First-principles data

compound	space group	functional	formation energy [eV per atom]
hexagonal YNi₂Ga	P6₃/mmc	DFT-r2SCAN	-0.58
monoclinic Nb₈CuNi₃	C2/m	DFT-HSE06	-0.04